Simulation summary

Within GGA-PBE, Ag2Hg in P6/mmm (remark: doubtful) is found to have a mean Fermi velocity of 10.94 10⁵ m/s.